First-principles data

Ba2ZnAl2 (Immm); r²SCAN; electric field gradient Vzz at Ba -2.88 ×10²¹ V/m²; ηQ(Ba) 0.86; magnitude of the Ba quadrupole coupling constant 16.5 MHz; Ba NQR frequency ν_NQR (highest line) 9.18 MHz; electric field gradient Vzz at Zn -7.84 ×10²¹ V/m²; ηQ(Zn) 0.79
CsLaSe₃Zn (Cmcm, No. 63); r²SCAN+rVV10; magnitude of the La quadrupole coupling constant 26.7 MHz; La NQR frequency ν_NQR (highest line) 5.71 MHz; electric field gradient Vzz at Zn -4.67 ×10²¹ V/m²; ηQ(Zn) 0.12; magnitude of the Zn quadrupole coupling constant 13.8 MHz; Zn NQR frequency ν_NQR (highest line) 4.12 MHz
Ge₂MgMnO₆ (C2/c, No. 15); r²SCAN+U; average electron effective mass 0.38 m₀
MgNa₂O₄Pb (P2/m, No. 10); r²SCAN + SOC; spin-splitting energy ΔE (VB) 0.00 meV; spin-splitting parameter α of the valence band 0.00 eV Å; magnitude of the conduction-band spin splitting 0.00 meV; linear spin-splitting coefficient of the conduction band 0.00 eV Å
LaPt4Ag (F-43m); r²SCAN; calculated Eg (with SOC) 0.00 eV
NaAgPdF6 (P-31c); r²SCAN; electric field gradient Vzz at F 21.1 ×10²¹ V/m²; ηQ(F) 0.18
Sr4CaMg (P4/mmm); r²SCAN; ⟨q_Bader⟩(Sr) 0.69 e; ⟨q_Bader⟩(Ca) -1.03 e; ⟨q_Bader⟩(Mg) -1.74 e
CeCu₂NpO₂S₂ (P4mm, No. 99); r²SCAN; closest Ce–O contact distance 2.33 Å; closest Np–O contact distance 2.33 Å; closest Cu–S contact distance 2.40 Å